Crystal  Space group  Case  Theory  Remark  Result
IrO$_{2}$  P4$_{2}$/mnm, #136  phosphorus trapped by the iridium vacancy, P next to 6 O, including the vacancy's formation, P taken from PH3 with release of H2, removed Ir referred to the pure element  PBEsol on rescaled r2SCAN geometries  not checked against measurements  solution energy without ZPE correction -2.03 eV; ΔE$_{sol}$ (with r2SCAN ZPE correction) -2.19 eV
an extra Ag atom in hydrogenated amorphous silicon carbide (SiC:H) with 42% H  -  charge 0, mean over cells' lowest sites  r2SCAN+rVV10 on r2SCAN geometries  not checked against measurements; the glass is a bond-switching model  E$_{sol}$ (ref. bulk Ag) 2.14 eV; E$_{sol}$ vs. isolated Ag atom -1.03 eV
extra Mo atom in amorphous sp²-bonded BN  -  charge +3, Fermi level at mid-gap, mean over cells' lowest sites  DD-PBE0 on r2SCAN geometries  not checked against measurements; the glass is a bond-switching model; the guest binds to a flaw of the glass in some cells; the glass settled further in some cells  E$_{sol}$ vs. isolated Mo atom -0.36 eV
TiAlN$_{2}$  I4$_{1}$/amd, #141  interstitial Cl (Cl$_{\mathrm{i}}$), most stable site, Cl taken from Cl2 gas  PBEsol on rescaled r2SCAN geometries  not checked against measurements; the small cell strains the interstitial, raising its energy  solution energy without ZPE correction 7.05 eV; ΔE$_{sol}$ (with r2SCAN ZPE correction) 7.09 eV
TiSi  Pnma, #62  Pt at the Si position (Pt$_{\mathrm{Si}}$), rich limits set by the pure elements or spontaneous vacancies, ignoring other compounds  optB86b-vdW on r2SCAN geometries  not checked against measurements  Pt impurity formation energy in the Ti-rich limit, referenced to bulk Pt -1.07 eV; Pt impurity formation energy in the Si-rich limit, referenced to bulk Pt 0.48 eV
Ti$_{5}$Si$_{3}$  P6$_{3}$/mcm, #193  In at the Ti position (In$_{\mathrm{Ti}}$), the lowest of the inequivalent sites, rich limits set by the pure elements or spontaneous vacancies, ignoring other compounds  optB86b-vdW on r2SCAN geometries  not checked against measurements  In impurity formation energy in the Ti-rich limit, referenced to bulk In 1.84 eV; In impurity formation energy in the Si-rich limit, referenced to bulk In 0.60 eV
V$_{2}$AlC  P6$_{3}$/mmc, #194  In at the Al position (In$_{\mathrm{Al}}$)  PBEsol on r2SCAN geometries  not checked against measurements  defect formation energy of dissolved In, chemical potentials fixed by bulk In and bulk Al 0.74 eV
MoSi$_{2}$  I4/mmm, #139  interstitial O (O$_{\mathrm{i}}$), most stable site, O next to 2 Si and 2 Mo, O taken from H2O with release of H2  DFT (r2SCAN)  not checked against measurements  solution energy without ZPE correction 3.66 eV; solution energy E$_{sol}$ including zero-point energy 3.46 eV
Ni3Si  Pm-3m  I trapped at a vacancy of Si, I next to 12 Ni, including the vacancy's formation, I taken from I2 gas, removed Si referred to the pure element  PBEsol on rescaled r2SCAN geometries  not checked against measurements  solution energy without ZPE correction 4.15 eV; ΔE$_{sol}$ (with r2SCAN ZPE correction) 4.17 eV
NbB$_{2}$  P6/mmm, #191  Ge at the Nb position (Ge$_{\mathrm{Nb}}$)  PBEsol on r2SCAN geometries  not checked against measurements  defect formation energy of dissolved Ge, chemical potentials fixed by bulk Ge and bulk Nb 5.07 eV
Hf$_{2}$Si$_{2}$O$_{5}$N$_{2}$ (amorphous)  -  one N2 molecule, at one cell's lowest site, centred 2.57 Å from the nearest atom of the undisturbed glass, closest contact N to O 2.50 Å  r2SCAN on r2SCAN+rVV10 geometries  not checked against measurements; a learned potential made the glass  ΔE$_{sol}$ (free gas → dissolved state, negative if exothermic) 1.25 eV
RuSi  Pm$\bar{3}$m, #221  iodine trapped by the ruthenium vacancy, I next to 8 Si and 6 Ru, including the vacancy's formation, I taken from I2 gas, removed Ru referred to the pure element  r2SCAN+rVV10 on rescaled r2SCAN geometries  not checked against measurements  solution energy without ZPE correction 9.40 eV; ΔE$_{sol}$ (with r2SCAN ZPE correction) 9.42 eV
RhSi  Pnma, #62  Sc at the Si position (Sc$_{\mathrm{Si}}$)  PBEsol on r2SCAN geometries  not checked against measurements  defect formation energy of dissolved Sc, chemical potentials fixed by bulk Sc and bulk Si 1.10 eV
Mo$_{3}$Al  Pm$\bar{3}$n, #223  Sc at the Mo position (Sc$_{\mathrm{Mo}}$)  PBEsol on r2SCAN geometries  not checked against measurements  defect formation energy of dissolved Sc, chemical potentials fixed by bulk Sc and bulk Mo 0.49 eV
Sb atom inserted into amorphous Si$_{3}$N$_{4}$  -  charge +2, Fermi level at mid-gap, mean over cells' lowest sites  DD-PBE0 on r2SCAN geometries  not checked against measurements; a learned potential made the glass; the guest binds to a flaw of the glass in some cells  E$_{sol}$ vs. isolated Sb atom 1.29 eV
Pd$_{2}$Si  P$\bar{6}$2m, #189  carbon trapped by the palladium vacancy, the lowest of the inequivalent Pd sites, C next to 2 Si and 2 Pd, including the vacancy's formation, C taken from CH4 with release of H2, removed Pd referred to the pure element  r2SCAN+rVV10 on rescaled r2SCAN geometries  not checked against measurements  solution energy without ZPE correction 5.21 eV; ΔE$_{sol}$ (with r2SCAN ZPE correction) 4.63 eV